DFT results

polar orthorhombic HfO2 (space group 29) with cation-site Nd at 6.25% and compensating O vacancies on 1.56% of the O sublattice, uniform switching through the tetragonal structure, (111) film, ε_biax = -2%, one quasirandom Hf30Nd2O63 cell by r2SCAN+rVV10 (remark: 4f levels left out) -> volume per cation site (at the transition state) 33.43 Å³, calculated band gap (at the transition state) 4.09 eV
polar orthorhombic (Pca21) Hf0.25Zr0.75O2 with Sc on 12.5% of the cation sites and compensating vacancies on 3.12% of the O sites, stress-free, one quasi-random Zr21Hf7Sc4O62 cell, uniform polarization reversal with oxygen crossing the cation planes, through Pbcm by r2SCAN+rVV10 -> volume per cation site (at the transition state) 33.17 Å³, calculated band gap (at the transition state) 3.52 eV
germanium-doped Hf0.75Zr0.25O2 in the polar Pca2_1 phase, Ge on 6.25% of cation sites, stress-free, single Hf23Zr7Ge2O64 special quasirandom structure, collective polarization reversal through the Pbcm intermediate with oxygen crossing the cation planes by r2SCAN+rVV10 -> volume per cation site (at the transition state) 32.15 Å³, calculated band gap (at the transition state) 4.17 eV
rock salt AlN with Sr on 8.33% of the cation sites and Ge on 8.33% of the cation sites, stress-free, one quasi-random Al40Sr4Ge4N48 cell by r2SCAN+rVV10 -> volume per cation site 18.25 Å³
Ge- and Ti-codoped o-ZrO2 (Pca2₁), Ge at 6.25% and Ti at 6.25% of the cation sublattice, zero external stress, random alloy modelled by one Zr28Ge2Ti2O64 SQS by r2SCAN+rVV10 (remark: the polar phase is strongly distorted) -> volume per cation site 33.82 Å³, mean polar displacement of the anions from their fluorite sites 0.164 Å
Si- and Ti-codoped o-ZrO2 (Pca2₁), Si at 3.12% and Ti at 3.12% of the cation sublattice, stress-free, single Zr30SiTiO64 special quasirandom structure, collective polarization reversal through the Pbcm intermediate with oxygen crossing the cation planes by r2SCAN+rVV10 (remark: the polar phase is strongly distorted) -> volume per cation site (at the transition state) 32.98 Å³, calculated band gap (at the transition state) 3.55 eV
Li/Si co-doped zinc-blende AlN (4.17% Li and 8.33% Si, as fractions of cation sites), zero external stress, random alloy modelled by one Al42Si4Li2N48 SQS by r2SCAN+rVV10 -> volume per cation site 20.64 Å³
wurtzite-type Al0.75Sc0.25N with zinc substituted on 2.08% and hafnium on 2.08% of the cation sites, cell relaxed to zero stress, single Al34Sc12HfZnN48 SQS, lowest-energy polarization inversion path found with no imposed uniformity, 48 f.u. by r2SCAN+rVV10 -> volume per cation site (at the transition state) 22.93 Å³, c/a ratio (at the transition state) 1.536, calculated band gap (at the transition state) 3.17 eV
antipolar orthorhombic (Pbca) ZrO2 with Ga on 6.25% of the cation sites and compensating vacancies on 1.56% of the O sites, clamped to the polar phase's (001) plane at -2% biaxial strain, in its own lowest orientation, one quasi-random Zr30Ga2O63 cell by r2SCAN+rVV10 -> volume per cation site 33.47 Å³, mean in-plane stress (positive if tensile) 0.3 GPa
polar orthorhombic (Pca21) HfO2 with Al on 3.12% of the cation sites and P on 3.12% of the cation sites, stress-free, one quasi-random Hf30AlPO64 cell, lowest unconstrained path found for polarization reversal in 32 formula units by r2SCAN+rVV10 (remark: a more distorted form of the stress-free polar phase is lower) -> volume per cation site (at the transition state) 33.22 Å³, calculated band gap (at the transition state) 4.90 eV
wurtzite-type AlN with zinc substituted on 12.5% and germanium on 12.5% of the cation sites, fully relaxed, one Al36Zn6Ge6N48 SQS, uniform switching through the layered hexagonal (P6_3/mmc) structure by r2SCAN+rVV10 -> volume per cation site (at the transition state) 20.10 Å³, c/a ratio (at the transition state) 1.290, calculated band gap (at the transition state) 1.72 eV
polar orthorhombic ZrO2 (space group 29) with cation-site Er at 6.25% and compensating O vacancies on 1.56% of the O sublattice, 0% biaxially strained (111) film, disorder represented by a single Zr30Er2O63 SQS, concerted polarization flip, polar and spacer layers exchanging roles by r2SCAN+rVV10 (remark: 4f levels left out) -> volume per cation site (at the transition state) 34.18 Å³, calculated band gap (at the transition state) 4.03 eV
polar orthorhombic (Pca21) HfO2 with Sc on 3.12% of the cation sites and H on 1.56% of the anion sites, stress-free, one quasi-random Hf31ScO63H cell, uniform polarization reversal with oxygen crossing the cation planes, through Pbcm by r2SCAN+rVV10 -> volume per cation site (at the transition state) 32.28 Å³, calculated band gap (at the transition state) 4.89 eV
polar orthorhombic (Pca21) Hf0.5Zr0.5O2 with Ca on 6.25% of the cation sites and compensating vacancies on 3.12% of the O sites, (001) film at 0% biaxial strain, one quasi-random Hf15Zr15Ca2O62 cell, uniform polarization reversal with oxygen crossing the cation planes, through Pbcm by r2SCAN+rVV10 -> volume per cation site (at the transition state) 33.25 Å³, calculated band gap (at the transition state) 3.89 eV
polar orthorhombic ZrO2 (space group 29) with cation-site Mg at 6.25% and compensating O vacancies on 3.12% of the O sublattice, in-plane cell vectors of the polar phase's (001) plane scaled by -2% biaxial strain, own orientation of lowest energy, one special quasi-random Zr30Mg2O62 cell by r2SCAN+rVV10 -> volume per cation site 33.62 Å³, mean in-plane stress (positive if tensile) -2.4 GPa
oxygen-doped wurtzite Al0.75Sc0.25N (6.25% of the anion sites) with 2.08% compensating cation vacancies, (0001) film, +1% biaxial strain, one Al35Sc12N45O3 SQS, lowest-barrier unconstrained switching path found, 48 f.u. by r2SCAN+rVV10 -> volume per cation site (at the transition state) 22.76 Å³, c/a ratio (at the transition state) 1.526, calculated band gap (at the transition state) 3.30 eV